Computed values

| crystal | symmetry | functional | result |
|---|---|---|---|
| rhombohedral Tl3Sc3US8 | No. 166 | r²SCAN+rVV10 | magnitude of the U spin magnetic moment with spin-orbit coupling 1.71 μ_B |
| orthorhombic CsSr2PuO5 | No. 71 | r²SCAN+U | magnitude of the Pu spin magnetic moment with spin-orbit coupling 2.57 μ_B |
| cubic double perovskite Sr2CrReO6 | - | r²SCAN+U | magnitude of the Cr spin magnetic moment with spin-orbit coupling 2.25 μ_B; magnitude of the Re spin magnetic moment with spin-orbit coupling 0.82 μ_B; total spin mag. moment incl. SO coupling 1.06 μB per formula unit |
| monoclinic Tl2AlCr2Te6 | No. 12 | r²SCAN+rVV10 | magnitude of the Cr spin magnetic moment with spin-orbit coupling 3.14 μ_B; total spin mag. moment incl. SO coupling 5.81 μB per formula unit |
| monoclinic LaPu2I6 | No. 12 | r²SCAN+rVV10 | magnitude of the Pu spin magnetic moment with spin-orbit coupling 5.27 μ_B; total spin mag. moment incl. SO coupling 12.13 μB per formula unit |
| tetragonal Cs2EuI2Cl2 | No. 139 | r²SCAN+rVV10 | magnitude of the Eu spin magnetic moment with spin-orbit coupling 6.82 μ_B; total spin mag. moment incl. SO coupling 6.98 μB per formula unit |
| tetragonal La2CoIr3As4 | No. 115 | r²SCAN | magnitude of the Co spin magnetic moment with spin-orbit coupling 1.52 μ_B |
| orthorhombic RbNp2F7 | No. 65 | r²SCAN | magnitude of the Np spin magnetic moment with spin-orbit coupling 3.28 μ_B |
| monoclinic KTiSn2Cl8 | No. 10 | r²SCAN+U+rVV10 | magnitude of the Ti spin magnetic moment with spin-orbit coupling 0.83 μ_B |
| monoclinic NpI4 | No. 15 | r²SCAN+rVV10 | magnitude of the Np spin magnetic moment with spin-orbit coupling 2.96 μ_B |
| monoclinic TlBiCuCl6 | No. 5 | r²SCAN+U+rVV10 | magnitude of the Cu spin magnetic moment with spin-orbit coupling 0.59 μ_B |
| monoclinic Cu2UO2(PO4)2 | No. 12 | r²SCAN+U | magnitude of the Cu spin magnetic moment with spin-orbit coupling 0.75 μ_B |
| BaCu(TeO3)2 | C2/c | r²SCAN | magnitude of the Cu spin magnetic moment with spin-orbit coupling 0.65 μ_B |
| Li2YNpF8 | I-4 | r²SCAN | magnitude of the Np spin magnetic moment with spin-orbit coupling 3.36 μ_B; total spin mag. moment incl. SO coupling 3.88 μB per formula unit |
| cubic YHfCo4 | No. 216 | r²SCAN | magnitude of the Y spin magnetic moment with spin-orbit coupling 0.25 μ_B; magnitude of the Hf spin magnetic moment with spin-orbit coupling 0.42 μ_B; magnitude of the Co spin magnetic moment with spin-orbit coupling 1.36 μ_B; total spin mag. moment incl. SO coupling 3.76 μB per formula unit |
| monoclinic K2PaU2S6 | No. 12 | r²SCAN+rVV10 | magnitude of the Pa spin magnetic moment with spin-orbit coupling 0.91 μ_B; magnitude of the U spin magnetic moment with spin-orbit coupling 2.33 μ_B; total spin mag. moment incl. SO coupling 6.71 μB per formula unit |